Calculated properties

When an O atom (of a hydroxyl; neighbours Zn at 1.96 Å (which has 3 O), Zn at 1.96 Å (4 O), In at 2.44 Å (6 O); H at 0.997 Å; 1.0 Å from the defect) at an O vacancy holding two H (charge +2; as one H on metal and a hydroxyl; the missing O was bonded to 1 In and 3 Zn; nearest metals Zn at 2.0 Å, Zn at 2.0 Å, In at 2.1 Å, Zn at 2.4 Å and Zn at 3.6 Å) in amorphous In-Ga-Zn oxide (In:Ga:Zn = 1:1:2) is calculated with LAK on r²SCAN geometries (remark: such values missed their lab check; a learned potential made the glass), the ¹⁷O QCC (C_Q) is -4.22 MHz and the electric-field-gradient (EFG) asymmetry η is 0.13.